Simulation summary

[RPA@r2SCAN] B2AsP (P-4m2, No. 115): ΔE_mix vs. F-43m BP and F-43m BAs = 19.48 meV atom⁻¹
[HSE06 hybrid DFT] B4AsP3 (P-43m, No. 215) (remark: doubtful: it includes the strain energy of another functional's geometry): ΔE_mix vs. F-43m BP and F-43m BAs = 12.32 meV atom⁻¹